Computed values

* TiIr2In [P4/mmm], (110) surface, 10.5 Å film: mBEEF theoretical energy gap 0.0 eV
* NbCo4Ni [F-43m]: r²SCAN+rVV10 electronic density of states near the Fermi level (within about 0.4 eV) 1.068 states/eV per atom, degree of spin polarisation around EF -59.00 %, largest on-site spin moment 1.753 Bohr magnetons
* K2ThSnSe4 [P2/m], neutral H interstitial, 32-atom cell: r²SCAN (remark: doubtful) net spin magnetization integrated over the cell 0.490 Bohr magnetons, largest on-site spin moment 0.053 Bohr magnetons
* ZrTeSe4 [P2/m], 2D form, 1 ML: HSE06+D3 mean nearest-neighbor separation 2.709 Å, separation of the outermost nuclei along the surface normal 3.165 Å, cell length a 3.843 Å, cell parameter along the b axis 6.783 Å